PBE+D3 gives a two-dimensional crystal of CeLaTe6 [Amm2] (1-layer) a net spin moment of 0.06 μB per atom.
GGA-PBEsol predicts that a (110) slab of NiAg (around 8 angstroms thick, outermost silver swapped out for gold) has a net spin moment of 0.19 μB per atom.
MS2 predicts that Ta2CrWN4 [Pm] has a net spin moment of 0.22 μB per atom.
GGA-PBEsol predicts that Pd2Ni5(100) [C2/m] (thickness t = 12.0 Å) has a net spin moment of 0.61 μB per atom.
GGA-PBEsol predicts that the (110) surface of RuCoPtNi [P4mm] (7.4 Å film) has a net spin moment of 0.30 μB per atom.
GGA-PBEsol gives Pd2Ni3(001) [Immm] (thickness t = 6.8 Å) a net spin moment of 0.58 μB per atom.
GGA-PBEsol predicts that CoAg(110) [P4/nmm] (thickness t = 5.8 Å) has a net spin moment of 0.91 μB per atom.
RPBE predicts that a (100)-oriented surface of manganese phosphide (MnP) [Pnma] (thickness t = 5.1 Å) has a net spin moment of 1.11 μB per atom.
GGA-PBE gives BaCr2As2(101) [I4/mmm] (thickness t = 3.9 Å) (remark: not the ground state) a net spin moment of 1.60 μB per atom.
GGA-PBEsol predicts that a (0001) slab of RhPd2 (thickness ≈ 14 Å, indexed as {111} in the underlying cubic cell, Pt substituted for the outermost Pd) has a net spin moment of 0.00 μB per atom.
GGA-PBEsol gives the (10-10) surface of NiAs-type CrSb [P63/mmc] (3.5 Å film) a net spin moment of 1.62 μB per atom.
LDA predicts that the (110) surface of FeGa [Pm-3m] (6.1 Å film) has a net spin moment of 0.95 μB per atom.
LDA gives Fe2CoNi(110) [P4/mmm] (thickness t = 6.2 Å) a net spin moment of 2.01 μB per atom.
GGA-PBEsol predicts that a (100) film of LaFeSi (about 8 Å thick (on the ordered crystal's own axes), with Li for the outermost La) has a net spin moment of 0.51 μB per atom.
GGA-PBE gives Mn2Fe2Pt5Ni7 [P2] a net spin moment of 1.18 μB per atom.
GGA-PBEsol predicts that Co2Ir7Ag2Cu [Pm] has a net spin moment of 0.34 μB per atom.
HSE predicts that Cr2FeCoO6 [R3] has a net spin moment of 1.10 μB per atom.
revPBE predicts that CrZn2Te3(010) [Imm2] (thickness t = 19.8 Å) has a net spin moment of 0.67 μB per atom.
revPBE predicts that NiPt(11-20) [R-3m] (thickness t = 4.0 Å) has a net spin moment of 0.69 μB per atom.
optB88-vdW gives CoCu [P4/mmm] a net spin moment of 0.81 μB per atom.
GGA-PBEsol predicts that the (010) surface of NbMnP [Pnma] (5.4 Å film) has a net spin moment of 0.61 μB per atom.
GGA-PBEsol gives FePdSn2Pb2 [C2] a net spin moment of 0.32 μB per atom.
GGA-PBEsol gives Co4Ni3PtB4 [Amm2] a net spin moment of 0.25 μB per atom.
LDA predicts that NiAs-type chromium monotelluride(10-10) [P63/mmc] (thickness t = 3.5 Å) has a net spin moment of 1.99 μB per atom.